Computed values

1. the reaction SiHCl3* → SiCl3* + H* on Ni-terminated δ-Ni2Si(100) (axes b < a < c) precovered with 5.7 Cl per nm², 1.05 nm² cell: harmonic transition-state theory on rev-vdW-DF2 (remark: this method missed its lab check on clean surfaces' barriers; may be too fast, as any rise to the separated fragments isn't counted) 200 °C forward rate constant, log10(k/s⁻¹) 11.2, 300 °C forward rate constant, log10(k/s⁻¹) 11.5, 400 °C forward rate constant, log10(k/s⁻¹) 11.8, log10 of the reactive uptake coefficient at 300 °C, excluding site blocking by the layer 0.0
2. reaction MoO₂(acac)2* → MoO(acac)2* + O* on Mo(110) precovered with 14.3 Zn per nm², 1.75 nm² cell, acac: acetylacetonate: harmonic transition-state theory on optB88-vdW//rev-vdW-DF2 (remark: the same calculation in rev-vdW-DF2 missed its lab check on clean surfaces' barriers; may be too fast, as any rise to the separated fragments isn't counted) 200 °C forward rate constant, log10(k/s⁻¹) -1.4, 300 °C forward rate constant, log10(k/s⁻¹) 0.9, 400 °C forward rate constant, log10(k/s⁻¹) 2.6, base-10 logarithm of the reactive sticking coefficient at 300 °C -1.3
3. the reaction Al(N(CH3)2)Cl* → AlCl* + N(CH3)2* on Al/Ru-terminated RuAl(110): harmonic transition-state theory on RPBE//rev-vdW-DF2 200 °C forward rate constant, log10(k/s⁻¹) 5.6, 300 °C forward rate constant, log10(k/s⁻¹) 6.7, 400 °C forward rate constant, log10(k/s⁻¹) 7.6, log10(k_rev/s⁻¹) at 300 °C, per site at unit coverages 9.9
4. reaction Ru(CH3)Cp(CO)2* + O* → Ru(cyclo[CCHCHCHCH])(CH3)(CO)2* + OH* on Ru(0001) precovered with 10.1 O per nm², in-plane cell area 1.59 nm²: harmonic transition-state theory on optB88-vdW//rev-vdW-DF2 (remark: the same calculation in rev-vdW-DF2 missed its lab check on clean surfaces' barriers; may be too fast, as any rise to the separated fragments isn't counted) log10 of the forward rate constant in s⁻¹ at 200 °C, per site at unit coverages 3.8, log10 of the forward rate constant in s⁻¹ at 300 °C, per site at unit coverages 5.8, log10 of the forward rate constant in s⁻¹ at 400 °C, per site at unit coverages 7.2
5. SiH₃CH₃* → CH₃* + SiH₃* on Si-terminated NbSi₂(101̄2) with 13.7 preadsorbed Si atoms/nm², in-plane cell area 1.53 nm²: harmonic transition-state theory on r2SCAN+rVV10//rev-vdW-DF2 (remark: the same calculation in rev-vdW-DF2 missed its lab check on clean surfaces' barriers; the layer has a lower arrangement that the search missed) 200 °C forward rate constant, log10(k/s⁻¹) -5.2, 300 °C forward rate constant, log10(k/s⁻¹) -2.4, 400 °C forward rate constant, log10(k/s⁻¹) -0.4, base-10 logarithm of the reactive sticking coefficient at 300 °C -14.2
6. reaction Ir(C2H4)2(Cp)* → Ir(C2H4)(Cp)* + C2H4* on Ir(211) precovered with 1.6 (Cp) per nm², in-plane cell area 1.82 nm²: harmonic transition-state theory on optB88-vdW//rev-vdW-DF2 (remark: the same calculation in rev-vdW-DF2 missed its lab check on clean surfaces' barriers; an adsorbate's ring lies on the surface, and has nearly left its metal; may be too fast, as any rise to the separated fragments isn't counted) 200 °C forward rate constant, log10(k/s⁻¹) 7.9, 300 °C forward rate constant, log10(k/s⁻¹) 8.9, 400 °C forward rate constant, log10(k/s⁻¹) 9.5
7. surface reaction SiCl₃_ad → SiCl₂_ad + Cl_ad on Si-terminated NiSi₂(111) in the presence of 7.8 coadsorbed O per nm², in-plane cell area 1.15 nm²: harmonic transition-state theory on r2SCAN+rVV10//rev-vdW-DF2 (remark: the same calculation in rev-vdW-DF2 missed its lab check on clean surfaces' barriers; the surface itself rearranges; the layer rearranges into a lower form than its reference; the layer has a lower arrangement that the search missed; counts from the reactant's rearranged layer; the search may have missed a lower arrangement of the layer; may include a further rebuilding of the surface; may be too fast, as any rise to the separated fragments isn't counted) 200 °C forward rate constant, log10(k/s⁻¹) 10.3, 300 °C forward rate constant, log10(k/s⁻¹) 10.7, 400 °C forward rate constant, log10(k/s⁻¹) 11.0
8. the reaction Cu(dmap)2* → Cu(dmap)* + dmap* on Al-terminated θ-CuAl2(001) precovered with 2.7 C2H5 per nm², 1.83 nm² cell, dmap: 1-dimethylamino-2-propoxide: harmonic transition-state theory on rev-vdW-DF2 (remark: this method missed its lab check on clean surfaces' barriers; the surface itself rearranges; an adsorbed state may be short-lived; the saddle has no imaginary mode on a rigid slab; may be too fast, as any rise to the separated fragments isn't counted) 200 °C forward rate constant, log10(k/s⁻¹) 12.1, 300 °C forward rate constant, log10(k/s⁻¹) 12.1, 400 °C forward rate constant, log10(k/s⁻¹) 12.2
9. CH₂C(O)CHCO* → CH₂C(CH)O* + CO* on Pt(111): harmonic transition-state theory on rev-vdW-DF2 (remark: this method missed its lab check on barriers) 200 °C forward rate constant, log10(k/s⁻¹) 5.0, 300 °C forward rate constant, log10(k/s⁻¹) 6.7, 400 °C forward rate constant, log10(k/s⁻¹) 7.9, log10(k_rev/s⁻¹) at 300 °C, per site at unit coverages 1.1
10. SiH₃CH₃* → SiH₂CH₃* + H* on Si-terminated RhSi(011) (MnP type, b < a < c) with 10.1 F nm⁻² preadsorbed, in-plane cell area 1.58 nm²: harmonic transition-state theory on optB88-vdW//rev-vdW-DF2 (remark: the same calculation in rev-vdW-DF2 missed its lab check on clean surfaces' barriers; the surface itself rearranges; the layer rearranges into a lower form than its reference; the layer has a lower arrangement that the search missed; counts from the reactant's rearranged layer; may include a further rebuilding of the surface; the barrier may be too low, as DFT didn't follow the whole path) 200 °C forward rate constant, log10(k/s⁻¹) 10.4, 300 °C forward rate constant, log10(k/s⁻¹) 10.7, 400 °C forward rate constant, log10(k/s⁻¹) 10.9
11. reaction cyclo[C(CH3)CH2CH2CHCH]* → MeCpH* + H* on Si-terminated HfSi(210) (axes b < c < a), MeCpH: 1-methylcyclopentadiene: harmonic transition-state theory on RPBE//rev-vdW-DF2 200 °C forward rate constant, log10(k/s⁻¹) 7.1, 300 °C forward rate constant, log10(k/s⁻¹) 8.2, 400 °C forward rate constant, log10(k/s⁻¹) 9.0, log10(k_rev/s⁻¹) at 300 °C, per site at unit coverages 9.7
12. the reaction H2O* → OH* + H* on Rh(211) precovered with 1.7 (MeCp) per nm², 1.78 nm² cell: harmonic transition-state theory on r2SCAN+rVV10//rev-vdW-DF2 (remark: the same calculation in rev-vdW-DF2 missed its lab check on clean surfaces' barriers; the layer rearranges into a lower form than its reference; the layer has a lower arrangement that the search missed; counts from the reactant's rearranged layer; the slab's lower magnetic state isn't used) 200 °C forward rate constant, log10(k/s⁻¹) 7.3, 300 °C forward rate constant, log10(k/s⁻¹) 8.2, 400 °C forward rate constant, log10(k/s⁻¹) 8.9